Zn on Ru's site in amorphous Ru46W28N26, mean over sites by DFT-r2SCAN (remark: not checked against measurements; a learned potential made the glass; only 1 site gave a value; sites were chosen for an easy hop of the host's atom) -> E<sub>m</sub> into a neighbouring V_Ru 0.25 eV, vacancy-hop activation energy relative to Ru self-diffusion (migration barrier difference minus binding energy) -0.61 eV